Crystal; Symmetry; Case; Method; Remark; VBM depth below vacuum [eV]
monoclinic InGa3Al2N6 (100) surface; C2; film 9.6 angstroms in thickness; optPBE-vdW; -; 5.9
monoclinic K2CdCl4 (100) surface; C2/m; film 5.7 angstroms in thickness; HSE06; -; 6.8
BaZrN2; P4/nmm; (100) surface, 8.3 Å film; r2SCAN; -; 2.8
trigonal SrPbZn2O2S2; P3m1; 2D slab, layer count 1; LDA; doubtful; 7.1
ThSe2Cl2; C2/m; sheet, 1 layer; HSE12; -; 6.8
monoclinic YNiF5 (100) surface; C2/c; film 8.1 angstroms in thickness; LDA+U; not the ground state; 8.2
trigonal Li2PdBr6; P-31m; 2D slab, 4-layer-thick film; rVV10; -; 7.0
rhombohedral RbBrF6 (11-20) surface; R-3m; film 3.9 angstroms in thickness; PBEsol; -; 8.3